First-principles data

When one Na atom on free-standing graphene with a single C vacancy, at 2% biaxial tension is calculated with RPBE on r2SCAN+rVV10 geometries (remark: the same calculation in r2SCAN+rVV10 missed its lab check; the saddle is unconfirmed), the saddle-point energy for permeation through the sheet, relative to an adatom on the pristine sheet is 3.92 eV. We ran HSE06-D3(BJ) on r2SCAN+rVV10 geometries on a single Br atom on freestanding graphene with one O-substituted nanopore (six-carbon ring removed, all 6 rim C atoms replaced) (remark: r2SCAN+rVV10 missed the one such barrier measured; partly strain, at r2SCAN+rVV10's lattice constant) and found that its penetration TS energy referenced to an adatom on the defect-free sheet is 1.03 eV. When one S atom on free-standing graphene with a six-atom hole (one ring) whose 6 rim atoms are replaced by N is calculated with RPBE-D3(0) on r2SCAN+rVV10 geometries (remark: barely checked against measurements), the ΔE_trap at the deepest site (relative to a pristine-sheet adatom, negative if trapped) is -0.96 eV. When one Se atom on a free-standing trigonal prismatic (1H) WS2 monolayer with one top-plane S atom removed is calculated with r2SCAN+rVV10 (remark: r2SCAN+rVV10 missed the one such barrier measured; bonds of the sheet break open; the guest pulls one of the sheet's atoms from its place), the penetration TS energy referenced to an adatom on the defect-free sheet is 4.38 eV.